First-principles data

Calculations on Ni3Sn3Si (Cm) with r2SCAN meta-GGA yield a V/N of 16 Å^3/atom.
Calculations on HfTiB2 (Pmc2_1) (+2% uniaxial deformation along [100]) with PET-MAD-S 1.6 (machine-learned potential) yield a V/N of 12 Å^3/atom.
Calculations on Ir2GeSi (P2_1/m) with DFT (PBEsol) yield a V/N of 15 Å^3/atom.
With PET-OMat-S (machine-learned potential), we obtain for MgMnS2 (P-4m2) a V/N of 23 Å^3/atom.